DFT results

transition-state theory on HSE06-D3(BJ)//r²SCAN+rVV10 with a ωB97M-V cluster correction predicts that the reaction O-MoCl3(OH)* + H2O → O-MoCl2(OH)2* + HCl (co-reactant's ligand exchange; following O-H* + MoCl5 → O-MoCl4* + HCl and then O-MoCl4* + H2O → O-MoCl3(OH)* + HCl; the grafted Mo is bonded to one O of the surface) on hydroxylated α-cristobalite SiO2(101) with 4.9 single silanols per nm² (1.63 nm² surface cell) (remark: r2SCAN+rVV10 missed its lab check on barriers; the products lie above the transition state) has a log10 of the rate of crossing the barrier in s⁻¹ (from the gas at 1 Torr, per free site, 200 °C) of 2.2, a log10 of the rate of crossing the barrier in s⁻¹ (from the gas at 1 Torr, per free site, 300 °C) of 2.0, a log10 of the rate of crossing the barrier in s⁻¹ (from the gas at 1 Torr, per free site, 400 °C) of 1.9, a log10 of the rate constant of crossing the barrier in s⁻¹ (from the adsorbed state, 100 °C) of -0.1, a log10 of the rate constant of crossing the barrier in s⁻¹ (from the adsorbed state, 200 °C) of 2.4 and a log10 of the rate constant of crossing the barrier in s⁻¹ (from the adsorbed state, 300 °C) of 4.0. transition-state theory on RPBE//r²SCAN+rVV10 predicts that the reaction AsH3(g) → AsH2* + H* (dissociative adsorption) at the two atoms of one dimer (bare Si and bare Si) on clean Si(001)-2x1, one subsurface Ga just under the site (2.36 nm² surface cell) (remark: r2SCAN+rVV10 missed its lab check on barriers) has a log10 of the rate of crossing the barrier in s⁻¹ (from the gas at 1 Torr, per free site, 400 °C) of 1.1, a log10 of the rate of crossing the barrier in s⁻¹ (from the gas at 1 Torr, per free site, 600 °C) of 1.4, a log10 of the rate of crossing the barrier in s⁻¹ (from the gas at 1 Torr, per free site, 800 °C) of 1.7 and a log10 of the rate of crossing the barrier in s⁻¹ (from the gas at 1 Torr, per free site, 1000 °C) of 1.9. transition-state theory on rev-vdW-DF2//r²SCAN+rVV10 predicts that the etch step H2O2(g) → OH (on the site's neighbour Si) + OH (on the site's own Si), with the surface's Si-Si parted (the first reaction of H2O2 near the Si-O back bond of (*O)2(*SiH)SiH; O inserted in two of its back bonds) on Si(100)(2×1) with two H atoms per dimer (one on each Si) (1.18 nm² surface cell) (remark: r2SCAN+rVV10 missed its lab check on barriers; another bond may react more easily) has a log10 of the rate of crossing the barrier in s⁻¹ (from the gas at 1 Torr, per free site, 25 °C) of 1.5, a log10 of the rate of crossing the barrier in s⁻¹ (from the gas at 1 Torr, per free site, 250 °C) of 1.8, a log10 of the rate of crossing the barrier in s⁻¹ (from the gas at 1 Torr, per free site, 600 °C) of 2.2, a log10 of the rate constant of crossing the barrier in s⁻¹ (from the adsorbed state, 25 °C) of 7.8, a log10 of the rate constant of crossing the barrier in s⁻¹ (from the adsorbed state, 250 °C) of 9.8 and a log10 of the rate constant of crossing the barrier in s⁻¹ (from the adsorbed state, 600 °C) of 10.9. transition-state theory on rev-vdW-DF2//r²SCAN+rVV10 predicts that the reaction C2H4(g) → C2H4* (addition to dangling bonds; one C atom bonds to the bare site) at a bare C atom on 4H-SiC(000-1) with H on all other sites (H* on an C next to the site, 0.98 nm² cell) (remark: r2SCAN+rVV10 missed its lab check on barriers) has a log10 of the rate of crossing the barrier in s⁻¹ (from the gas at 1 Torr, per free site, 1100 °C) of 2.9, a log10 of the rate of crossing the barrier in s⁻¹ (from the gas at 1 Torr, per free site, 1350 °C) of 3.0 and a log10 of the rate of crossing the barrier in s⁻¹ (from the gas at 1 Torr, per free site, 1600 °C) of 3.1. transition-state theory on HSE06-D3(BJ)//r²SCAN+rVV10 gives the reaction H2S(g) → SH* + H* (dissociative adsorption) at the two atoms of one dimer (bare As and bare As) on clean (001) surface of GaAs in the c(4×4)β structure (the block's central dimer, A_cell = 1.28 nm²) (remark: r2SCAN+rVV10 missed its lab check on barriers) a log10 of the rate of crossing the barrier in s⁻¹ (from the gas at 1 Torr, per free site, 400 °C) of -6.1, a log10 of the rate of crossing the barrier in s⁻¹ (from the gas at 1 Torr, per free site, 550 °C) of -4.4, a log10 of the rate of crossing the barrier in s⁻¹ (from the gas at 1 Torr, per free site, 700 °C) of -3.2, a log10 of the rate constant of crossing the barrier in s⁻¹ (from the adsorbed state, 400 °C) of 0.8 and a log10 of the rate constant of crossing the barrier in s⁻¹ (from the adsorbed state, 550 °C) of 2.7. transition-state theory on HSE06-D3(BJ)//r²SCAN+rVV10 predicts that the etch step (*Si)2SiF2 + HF(g) → (*Si)SiF3 + *SiH (HF breaking the Si-Si back bond; once the site has reacted with 1 HF) on (100) surface of Si0.5Ge0.5 in the 2×1 reconstruction with one H at each end of every dimer (reactant geometry at Si: r(Si–F) = 1.60, 1.61 Å and r(Si–Si) = 2.34, 2.35 Å, scissile bond 2.35 Å, A_cell = 1.22 nm²) (remark: r2SCAN+rVV10 missed its lab check on barriers; a lower path may exist; one random arrangement of the alloy) has a log10 of the rate of crossing the barrier in s⁻¹ (from the gas at 1 Torr, per free site, 25 °C) of -20.3, a log10 of the rate of crossing the barrier in s⁻¹ (from the gas at 1 Torr, per free site, 250 °C) of -10.3, a log10 of the rate of crossing the barrier in s⁻¹ (from the gas at 1 Torr, per free site, 600 °C) of -4.9, a log10 of the rate constant of crossing the barrier in s⁻¹ (from the adsorbed state, 25 °C) of -14.8 and a log10 of the rate constant of crossing the barrier in s⁻¹ (from the adsorbed state, 250 °C) of -3.3. transition-state theory on rev-vdW-DF2//r²SCAN+rVV10 gives the reaction N-HfCl3* + NH3 → N-HfCl2(NH2)* + HCl (co-reactant's ligand exchange; following N-H* + HfCl4 → N-HfCl3* + HCl; the grafted Hf is bonded to one N and three NH2 of the surface) on β-Si3N4(0001), surface coverage 6.0 NH2 nm⁻² and 6.0 NH nm⁻² (1.50 nm² surface cell) (remark: r2SCAN+rVV10 missed its lab check on barriers; the products lie above the transition state) a log10 of the rate of crossing the barrier in s⁻¹ (from the gas at 1 Torr, per free site, 100 °C) of -11.1, a log10 of the rate of crossing the barrier in s⁻¹ (from the gas at 1 Torr, per free site, 200 °C) of -8.3, a log10 of the rate of crossing the barrier in s⁻¹ (from the gas at 1 Torr, per free site, 300 °C) of -6.5, a log10 of the rate of crossing the barrier in s⁻¹ (from the gas at 1 Torr, per free site, 400 °C) of -5.2, a log10 of the rate constant of crossing the barrier in s⁻¹ (from the adsorbed state, 100 °C) of -7.6 and a log10 of the rate constant of crossing the barrier in s⁻¹ (from the adsorbed state, 200 °C) of -3.6. transition-state theory on RPBE//r²SCAN+rVV10 predicts that the reaction Si2H6(g) → SiH3* + SiH3* (dissociative adsorption; SiH3 goes to the P atom and SiH3 to the In atom) at the two atoms of one dimer (bare In and bare P) on mixed-dimer (2×4) reconstruction of clean InP(001) (2.77 nm² surface cell) (remark: r2SCAN+rVV10 missed its lab check on barriers) has a log10 of the rate of crossing the barrier in s⁻¹ (from the gas at 1 Torr, per free site, 400 °C) of -7.2, a log10 of the rate of crossing the barrier in s⁻¹ (from the gas at 1 Torr, per free site, 550 °C) of -5.5 and a log10 of the rate of crossing the barrier in s⁻¹ (from the gas at 1 Torr, per free site, 700 °C) of -4.3. transition-state theory on r²SCAN+rVV10 gives the reaction O-SiMe3* + NH3 → O-H* + SiMe3(NH2) (inhibitor's displacement; following O-H* + SiMe3(NMe2) → O-SiMe3* + HNMe2; the grafted Si is bonded to one O of the surface) on hydroxylated α-Al2O3(0001), with 15.3 bridging OH per nm² (1.37 nm² cell) (remark: not checked against measurements) a log10 of the rate of crossing the barrier in s⁻¹ (from the gas at 1 Torr, per free site, 100 °C) of -22.9, a log10 of the rate of crossing the barrier in s⁻¹ (from the gas at 1 Torr, per free site, 200 °C) of -17.7, a log10 of the rate of crossing the barrier in s⁻¹ (from the gas at 1 Torr, per free site, 300 °C) of -14.3, a log10 of the rate of crossing the barrier in s⁻¹ (from the gas at 1 Torr, per free site, 400 °C) of -11.9, a log10 of the rate constant of crossing the barrier in s⁻¹ (from the adsorbed state, 100 °C) of -18.8 and a log10 of the rate constant of crossing the barrier in s⁻¹ (from the adsorbed state, 200 °C) of -12.3. transition-state theory on HSE06-D3(BJ)//r²SCAN+rVV10 gives the reaction InCH3(g) + H* → InH(CH3)* (insertion in a surface bond) at a surface P atom on GaP(001)-2×2:H (a single H on every dimer, surface cell of 1.18 nm²) (remark: not checked against measurements) a log10 of the rate of crossing the barrier in s⁻¹ (from the gas at 1 Torr, per free site, 400 °C) of 3.4, a log10 of the rate of crossing the barrier in s⁻¹ (from the gas at 1 Torr, per free site, 550 °C) of 3.3, a log10 of the rate of crossing the barrier in s⁻¹ (from the gas at 1 Torr, per free site, 700 °C) of 3.3, a log10 of the rate constant of crossing the barrier in s⁻¹ (from the adsorbed state, 400 °C) of 8.5, a log10 of the rate constant of crossing the barrier in s⁻¹ (from the adsorbed state, 550 °C) of 9.3 and a log10 of the rate constant of crossing the barrier in s⁻¹ (from the adsorbed state, 700 °C) of 9.9. transition-state theory on HSE06-D3(BJ)//r²SCAN+rVV10 gives the etch step NF3(g) → F (on 1 Ge) + NF2 (on 1 Ge) (NF3 breaking its N-F bond) on bare Ge(100) slab with p(2×2) buckled dimer rows (1.28 nm² surface cell) (remark: not checked against measurements) a log10 of the rate of crossing the barrier in s⁻¹ (from the gas at 1 Torr, per free site, 25 °C) of -1.1, a log10 of the rate of crossing the barrier in s⁻¹ (from the gas at 1 Torr, per free site, 250 °C) of 0.6, a log10 of the rate of crossing the barrier in s⁻¹ (from the gas at 1 Torr, per free site, 600 °C) of 1.7, a log10 of the rate constant of crossing the barrier in s⁻¹ (from the adsorbed state, 25 °C) of 6.8 and a log10 of the rate constant of crossing the barrier in s⁻¹ (from the adsorbed state, 250 °C) of 9.4.